Simulation summary

matlockite-type BaBrF (space group P4/nmm), at 300 K by r2SCAN+rVV10 → lattice thermal conductivity within one 100 nm grain (a) 2.6 W/(m K), lattice thermal conductivity within one 100 nm grain (b) 2.6 W/(m K), lattice thermal conductivity within one 100 nm grain (c) 1.9 W/(m K)
Ca3BiAs (space group Pmmn) by r2SCAN+SOC (remark: The undoped crystal's own electrons and holes change the coefficient by 10 μV/K or more up to 10¹⁹ per cm³ at 900 K, and the second set's often at heavier doping and lower temperature too. Those values, of which some even have their sign reversed, hang on the gap, and on giving electrons and holes the same relaxation time. r2SCAN usually makes a gap too narrow. HSE06 gives these bands a gap of 0.90 eV) → undoped conductivity over relaxation time (a, 600 K) 0.0050 ×10¹⁸ per Ω m s, undoped conductivity over relaxation time (a, 900 K) 0.11 ×10¹⁸ per Ω m s, undoped conductivity over relaxation time (b, 600 K) 0.0038 ×10¹⁸ per Ω m s, undoped conductivity over relaxation time (b, 900 K) 0.072 ×10¹⁸ per Ω m s, undoped conductivity over relaxation time (c, 600 K) 0.0039 ×10¹⁸ per Ω m s, undoped conductivity over relaxation time (c, 900 K) 0.097 ×10¹⁸ per Ω m s
In2Te5(I), CB electrons by r2SCAN+SOC (remark: The undoped crystal's own electrons and holes change the coefficient by 10 μV/K or more up to 10¹⁸ per cm³ at 900 K, and the second set's often at heavier doping and lower temperature too. Those values hang on the gap, and on giving electrons and holes the same relaxation time. r2SCAN usually makes a gap too narrow. HSE06 gives these bands a gap of 1.22 eV) → Seebeck coefficient at 900 K (doping 1e+18 per cm³) -496 μV/K, Seebeck coefficient at 900 K (doping 1e+19 per cm³) -394 μV/K, Seebeck coefficient at 900 K (doping 1e+20 per cm³) -209 μV/K, Seebeck coefficient at 900 K (doping 1e+21 per cm³) -80 μV/K
CuInSeS (space group Cc) by r²SCAN → rms displacement along one axis at 298 K (Cu) 0.134 Å, rms displacement along one axis at 298 K (In) 0.108 Å, rms displacement along one axis at 298 K (Se) 0.103 Å, rms displacement along one axis at 298 K (S) 0.103 Å